Q: What does r2SCAN give for Nb [#229] (in tension along [100], other stresses relaxed)?
A: The lowest phonon frequency at 5% tensile strain (small-supercell wavevectors, translational modes excluded, negative if imaginary) is 1.95 THz.

Q: What does LC-ωPBE-D3(BJ)/SMD//B3LYP-D4 give for the aqueous cleavage of the Ge-O bond of GeCl3-OGeH3 (a cluster model of GeO2) by HF2⁻ (3 further explicit waters, etchant at 1 mol/L, associative path) (remark: this method missed its lab check; the change with temperature is unreliable; rough, as its top isn't a saddle)?
A: The per-bond log10 TST rate (rate in s⁻¹) for 1 M etchant at T = 80 °C is 5.4.